Computed values

sapphire (Al2O3), V_Al-Y_Al complex, charge 0, spin 1/2, about C1 symmetry, nucleus: Al with 6 O at 1.86 to 1.94 Å, 1.89 Å from the atom with the most spin / DD-PBE0 on HSE06 geometries (remark: a lower, rearranged state exists; the isotropic part lacks core polarization) / isotropic ²⁷Al hyperfine coupling a: -19.6 MHz / axial ²⁷Al hyperfine coupling b (A∥ = a + 2b): 1.15 MHz